Simulation summary

Calculations on hexagonal Ti4C3Sb [P63/mmc] with DFT (r2SCAN) yield an electronic density of states near the Fermi level (within about 0.4 eV) of 0.397 states/eV per atom.
With hybrid DFT (HSE06), we obtain for a neutral missing Mg atom in tetragonal Mg2Sc2Cu [I4/mmm] (25-atom simulation cell) (remark: doubtful: the average over energy may be far from the value at the Fermi level itself, and can even change the other way) an electronic density of states near the Fermi level (within about 0.4 eV) of 0.517 states/eV per atom.